Simulation summary

## Hg displaced from its lattice site in AlSb at −2.5% strain
PBEsol Born-Oppenheimer dynamics results
displacement threshold energy: 5.06 eV

## Tl displaced from its lattice site in AlAs at −2% strain
PBEsol Born-Oppenheimer dynamics results
displacement threshold energy: 9.26 eV

## Al displaced from its lattice site in GaAs at +2% strain
PBEsol Born-Oppenheimer dynamics results
displacement threshold energy: 7.14 eV

## crystalline silicon at −2.5% lattice strain with one Si atom knocked off its site
PBE (frozen lattice) results
displacement threshold energy: 8.69 eV
energy barrier to the displaced atom's return: 0.816 eV